the aqueous equilibrium [WO2(O2)(OH)]⁻ ⇌ [WO3(O2)]²⁻ + H⁺, ligand, in any protonation state: peroxide | DLPNO-CCSD(T)/CBS//B3LYP-D4 plus ωB97M-V/SMD solvation with no outer waters and a literature proton hydration energy (remark: the same calculation in ωB97M-V/SMD missed its lab check; the method's mean absolute error on like measurements is 4.4 log units) | pKa at 25 °C: 12.0
aqueous equilibrium [SiF2(OH)3]⁻ ⇌ [SiO2F2]²⁻ + H2O + H⁺ | ωB97M-V/SMD//B3LYP-D4 with no outer waters and a literature proton hydration energy (remark: this method missed its lab check; the method's mean absolute error on like measurements is 4.1 log units) | pKa at 25 °C: 23.2 | standard Gibbs energy of reaction at 25 °C: 132.6 kJ/mol
aqueous-phase H⁺ dissociation step from C$_{2}$HO$_{4}$⁻ to C$_{2}$O$_{4}$²⁻, ligand, in any protonation state: oxalate | ωB97M-V/SMD//B3LYP-D4 with 12 explicit outer waters plus a DLPNO-CCSD(T) correction found without them (remark: the method's mean absolute error on like measurements is 1.0 log units) | pKa at 25 °C: 5.2
the aqueous equilibrium C6H20N4²⁺ ⇌ C6H19N4⁺ + H⁺, ligand, in any protonation state: triethylenetetramine | ωB97M-V/C-PCM//B3LYP-D4 with no outer waters and a literature proton hydration energy (remark: the same calculation in ωB97M-V/SMD missed its lab check) | pKa at 25 °C: 5.4
acid dissociation [Rh(OH)(H$_{2}$O)$_{5}$]²⁺ ⇌ [Rh(OH)$_{2}$(H$_{2}$O)$_{4}$]⁺ + H⁺ in water | LC-ωPBE-D3(BJ)/SMD//B3LYP-D4 with no outer waters and a literature proton hydration energy (remark: the same calculation in ωB97M-V/SMD missed its lab check; the method's mean absolute error on like measurements is 4.1 log units) | pKa at 25 °C: 2.2
acid dissociation [WO$_{2}$(OH)(H$_{2}$O)$_{3}$]⁺ ⇌ [WO$_{2}$(OH)$_{2}$(H$_{2}$O)$_{2}$] + H⁺ in water | LC-ωPBE-D3(BJ)/SMD//B3LYP-D4 with no outer waters and a literature proton hydration energy (remark: the same calculation in ωB97M-V/SMD missed its lab check; the method's mean absolute error on like measurements is 4.1 log units) | pKa at 25 °C: -4.5
[CoF$_{3}$(H$_{2}$O)$_{3}$] = [CoF$_{3}$(OH)(H$_{2}$O)$_{2}$]⁻ + H⁺ in aqueous solution | r²SCAN-D4/SMD//B3LYP-D4 with no outer waters and a literature proton hydration energy (remark: the same calculation in ωB97M-V/SMD missed its lab check; the method's mean absolute error on like measurements is 4.0 log units; a species may have a lower form) | pKa at 25 °C: 6.7
acid dissociation [Ru(C$_{2}$H$_{6}$O$_{7}$P$_{2}$)(H$_{2}$O)$_{4}$]⁺ ⇌ [Ru(C$_{2}$H$_{5}$O$_{7}$P$_{2}$)(H$_{2}$O)$_{4}$] + H⁺ in water, ligand, in any protonation state: 1-hydroxyethane-1,1-diphosphonate | ωB97M-V/SMD//B3LYP-D4 with 12 explicit outer waters (remark: this method missed its lab check; the method's mean absolute error on like measurements is 1.6 log units) | pKa at 25 °C: 0.1 | standard Gibbs energy of reaction at 25 °C: 0.7 kJ/mol
the aqueous equilibrium [Fe(OH)2(H2O)4] ⇌ [Fe(OH)3(H2O)]⁻ + 2 H2O + H⁺ | ωB97M-V/SMD//B3LYP-D4 with 12 explicit outer waters (remark: this method missed its lab check; the method's mean absolute error on like measurements is 1.6 log units) | pKa at 25 °C: 14.5 | standard Gibbs energy of reaction at 25 °C: 82.9 kJ/mol
acid dissociation [V(OH)(H$_{2}$O)$_{5}$]²⁺ ⇌ [V(OH)$_{2}$(H$_{2}$O)$_{4}$]⁺ + H⁺ in water | ωB97M-V/SMD//B3LYP-D4 with no outer waters and a literature proton hydration energy (remark: this method missed its lab check; the method's mean absolute error on like measurements is 4.1 log units) | pKa at 25 °C: -0.1 | standard Gibbs energy of reaction at 25 °C: -0.6 kJ/mol
the aqueous equilibrium [Ru(C2H8N2)(H2O)4]³⁺ ⇌ [Ru(C2H8N2)(OH)(H2O)3]²⁺ + H⁺, ligand, in any protonation state: ethylenediamine | r²SCAN-D4/SMD//B3LYP-D4 with no outer waters and a literature proton hydration energy (remark: the same calculation in ωB97M-V/SMD missed its lab check; the method's mean absolute error on like measurements is 4.0 log units) | pKa at 25 °C: -4.9
acid dissociation [Co(H$_{2}$PO$_{4}$)(H$_{2}$O)$_{5}$]²⁺ ⇌ [Co(HPO$_{4}$)(H$_{2}$O)$_{5}$]⁺ + H⁺ in water, ligand, in any protonation state: phosphate | LC-ωPBE-D3(BJ)/SMD//B3LYP-D4 with no outer waters and a literature proton hydration energy (remark: the same calculation in ωB97M-V/SMD missed its lab check; the method's mean absolute error on like measurements is 4.1 log units) | pKa at 25 °C: -1.1